[r²SCAN+rVV10] Sr2HfPbO6 (space group I4/m) (remark: doubtful): hole mass (harmonic mean over directions) = 2.488 m_e